Simulation summary

pristine Pt(111) surface, reaction GeH4 → GeH3* + H* (dissociative adsorption), 1.07 nm² cell | RPBE//r2SCAN+rVV10 (remark: not checked against measurements; its electronic state is in doubt) | reaction energy at the most stable site found, from separated reactants to product: -0.96 eV
Al(CH3)3(a) + WO2Cl2(a) → Al(CH3)3Cl(a) + WO2Cl(a) on a W(110) surface | optB88-vdW//rev-vdW-DF2 (remark: this method puts whole depositions too far uphill; a pose with a barely broken bond is lower; a bond is so stretched that an adsorbate may be little more than its pieces) | reaction energy for separately adsorbed reactants and products: -0.67 eV
decomposition of AlH(CH3)2* to Al(CH3)2* + H* over Al/Sc-terminated Al3Sc(111) in the presence of preadsorbed atomic chlorine (8.6 atoms/nm²), 1.16 nm² cell | RPBE//rev-vdW-DF2 (remark: this method puts whole depositions too far uphill; the layer rearranges into a higher form than its reference, and a lower one may exist) | reaction energy for separately adsorbed reactants and products: -0.74 eV
the reaction HCOOH* → COOH* + H* on Ir(111) precovered with 1.2 (EtCp) per nm², 1.61 nm² cell | rev-vdW-DF2 (remark: not checked against measurements) | reaction energy for separately adsorbed reactants and products: -0.73 eV